Simulation summary

Calculations on a surface Ir atom (bonded to 9 Ir, and to C of the adsorbate; 0.1 Å above the adsorbate-free surface's top heavy atom; one of 2 alike) beside intact adsorbed CpH on adsorbate-free Ir(111) (surface concentration Γ = 0.98 nm⁻²) with r2SCAN ΔSCF on r2SCAN+rVV10 geometries (remark: its lab check passed, but had no case like this) yield a core-level Ir 4f7/2 binding energy (from the Fermi level, calibrated to one measured line) of 60.47 eV, a core-level Ir 4f7/2 binding-energy shift (relative to the substrate's own line) of -0.33 eV, an initial-state part of the Ir 4f7/2 shift (relative to the substrate's own line) of -0.45 eV and a final-state (screening) part of the Ir 4f7/2 shift (relative to the substrate's own line) of 0.12 eV.